Simulation summary

According to DFT-HSE06, Zn₂SnSiAs₄ (I-4, tetragonal) has a calculated band gap of 1.39 eV.
At the DFT-r2SCAN level, RbYTe₂ (P-3m1, trigonal) shows a calculated smallest direct gap of 2.117 eV.
At the DFT-HSE06 level, AgCu₃Ga₂ (P3m1, trigonal) (fixed AgCu₃Al₂ cell) shows a density of states within about 0.2 eV of the Fermi level of 0.233 states/eV per atom.
At the r²SCAN+D3(BJ) level, Mg₂GaSbN₄ (Pmn2₁, orthorhombic) (remark: doubtful) shows a hole mass (harmonic mean over directions) of 0.738 m_e.
According to DFT-r2SCAN, Si7C (P-4m2) (+1% biaxial strain in the (001) plane, other dimensions held) (remark: doubtful: the average over energy may be far from the value at the Fermi level itself, and can even change the other way) has a density of states within about 0.2 eV of the Fermi level of 0.023 states/eV per atom.
According to r²SCAN+D3(BJ), GaAl₂N₃ (Imm2, orthorhombic) (under 20 GPa pressure) has a volume of 9.8 Å³ per atom.
At the DFT-r2SCAN level, Cd₄Zn₃S₅Te₂ (R3m, rhombohedral) shows a formation energy of -0.70 eV per atom.
According to evGW@r²SCAN, BaCa₂S₃ (Immm, orthorhombic) has a calculated band gap of 4.44 eV.
According to HISS+SOC, Sr₅CaAs₄P₂ (Amm2, orthorhombic) has an electron effective mass of 0.21 electron masses.
At the AM05 level, SrCaAlNbO₆ (F-43m, cubic) shows a mean electronic relative permittivity of 4.636, a long-wavelength refractive index (mean over directions) of 2.153 and a birefringence (extraordinary less ordinary index) of 0.000.
According to DFT-PBEsol, MoW3O8 (Pm-3m) has a volume of 9.9 Å³ per atom.
At the GFN1-xTB (tight binding) level, SnSi₅ (I-4m2, tetragonal) (uniaxially strained by +1.5% along [001]) shows an energy relative to the unstrained cell of 1.289 meV/atom and a uniaxial stress, positive in tension of 1.201 GPa.
According to DFT (LDA), CaSn₂S₃ (I4/mmm, tetragonal) has an elastic constant C44 of 18.12 GPa, a Poisson's ratio (Hill average) of 0.276, a longitudinal speed of sound in a polycrystal of 4.953 km/s, a transverse speed of sound in a polycrystal of 2.753 km/s and an elastic Debye temperature of 322.5 K.
According to DFT-r2SCAN, Ca₂Li₃ (P-3m1, trigonal) has a resistivity times mean free path, ρλ (along c) of 14.63 10⁻¹⁶ Ω m².
At the DFT-r2SCAN level, GaBNSb (Cm, monoclinic) shows a lattice constant a of 5.984 Å, a lattice constant b of 3.457 Å, a lattice constant c of 5.833 Å, a density of 5.954 g/cm³, a mean distance to the nearest neighbour of 1.861 Å and a mean distance from Sb to its 3 nearest neighbours of 2.234 Å.
At the DFT-r2SCAN level, HfTiO₄ (P2/c, monoclinic) shows a volume of 12.7 Å³ per atom.
According to DFT-r2SCAN, K₂SrI₄ (C2/m, monoclinic) has a density of 3.385 g/cm³, a mean distance to the nearest neighbour of 3.320 Å, a lattice constant a of 16.43 Å, a lattice constant b of 4.880 Å, a lattice constant c of 9.257 Å and a β of the conventional cell of 117.2 °.
At the PBEsol+D3(BJ) level, Rb₂HOBr (P2₁/m, monoclinic) (uniaxially strained by +0.5% along [001]) shows a calculated smallest direct gap of 3.384 eV.
According to DFT-r2SCAN, TiRuCoGa (F-43m, cubic) has a volume of 13.0 Å³ per atom.
At the DFT-r2SCAN level, Zn3Pb3Se5Te (P3m1) shows a hole mass (harmonic mean over directions) of 0.515 m_e.
At the PET-OMAD-S (machine-learned potential) level, Ru₄HfSi₃ (Im-3m, cubic) shows a formation energy of -0.75 eV per atom.
According to vdW-DF-cx, Ti₄Cr₄C₃N (I4mm, tetragonal) has a calculated band gap of 0.00 eV.
At the DFT-PBEsol level, spinel GeSi₂N₄ (under 7.5 GPa pressure) shows a calculated band gap of 3.34 eV.
According to DFT (LDA), GaGeO₃ (P-31m, trigonal) has an elastic Debye temperature of 501.7 K.
At the PET-OMat-S (machine-learned potential) level, ZrTi (P-6m2) (3 + 3 superlattice) shows a volume of 20.4 Å³ per atom.
At the r²SCAN0 level, CdAl4As4S (R3m) shows a calculated smallest direct gap of 3.343 eV.
According to r²SCAN+rVV10, Sr₂GaNbO₆ (I4/m, tetragonal) (remark: doubtful: it includes the strain energy of another functional's geometry) has a formation energy of -3.09 eV per atom.
According to HISS, FeCu₄S₄ (I-42m, tetragonal) (+3% [001] uniaxial strain, lateral dimensions fixed) has a calculated band gap of 0.00 eV.
At the DFT-PBEsol level, Mo₆Sn₂O (P-3m1, trigonal) shows an elastic constant C33 of 329.6 GPa, an elastic constant C44 of 64.64 GPa, a Poisson's ratio (Hill average) of 0.387, a longitudinal speed of sound in a polycrystal of 5.504 km/s, a transverse speed of sound in a polycrystal of 2.359 km/s and an elastic Debye temperature of 320.5 K.
According to DFT-PBEsol, GdCuO₂ (P6₃/mmc, hexagonal) has a magnetic moment of 1.75 μB per atom.
At the DFT-r2SCAN level, Ti₂RhAl₅ (Cmmm, orthorhombic) shows a density of 4.601 g/cm³, a mean distance to the nearest neighbour of 2.685 Å, a lattice constant a of 7.711 Å, a lattice constant b of 7.981 Å, a lattice constant c of 3.913 Å and a mean distance from the Rh site to its 12 nearest neighbours of 2.765 Å.
According to DFT-PBEsol, In₄BSb₅ (R3m, rhombohedral) has a density of states within about 0.2 eV of the Fermi level of 0.103 states/eV per atom.